Computed values

a-InGaZnO4 (cooling rate 270 K/ps), O atom (bonded to 2 Ga and 1 Zn; 3.04 Å from the defect) at an O vacancy (charge 0; the missing O was bonded to 2 In and 1 Ga; nearest metals In at 1.7 Å, In at 2.1 Å, Ga at 2.4 Å, Ga at 3.1 Å and Ga at 3.4 Å); r²SCAN (remark: not checked against measurements; a learned potential made the glass; the structure isn't a minimum in HSE06; with the core hole its sign may differ); initial-state oxygen 1s core-electron binding energy minus its mean value in the film without defects: 0.04 eV; initial-state oxygen 1s core-electron binding energy minus that of the same atom without the defect: -0.03 eV